Formula & Symmetry & Method & Formation energy per atom [eV/atom] & measured \\
\hline
hexagonal titanium(II) sulfide & P-6m2, hexagonal & GGA-PBE & -1.48 & TiS (NiAs type, P63/mmc): formation enthalpy = -271.96 kJ/mol (298 K) \\